Computed values

According to LAK on r2SCAN geometries, an H atom (neighbours Zn at 1.65 Å (which has 3 O), In at 2.02 Å (5 O); nearest O at 2.51 and 2.53 Å; H at 1.91 Å) with the most spin in its sphere at an O vacancy holding two H (charge +1; as two H on metals; the missing O was bonded to 3 In and 1 Zn; nearest metals Zn at 1.7 Å, In at 2.3 Å, In at 2.3 Å, In at 2.5 Å and Zn at 3.0 Å) in amorphous InGaZnO4 (remark: a learned potential made the glass; the structure isn't a minimum in HSE06; this form is never the stable one in HSE06) has a one-third of the trace of the ¹H hyperfine tensor of 643 MHz, a principal ¹H hyperfine coupling constant of least magnitude of 640 MHz, a middle eigenvalue of the ¹H hyperfine matrix (ordered by magnitude) of 642 MHz and a strongest principal hyperfine coupling to the hydrogen-1 nucleus of 647 MHz.